{"formula": "zinc-blende cadmium sulphide", "sg": "F-43m", "case": "In incorporated on the Cd sublattice (InCd)", "xc": "HSE06 hybrid DFT", "remark": "a further charge may be stable; this method missed its lab check", "highest stable charge [e]": 1, "lowest stable charge [e]": 0.00}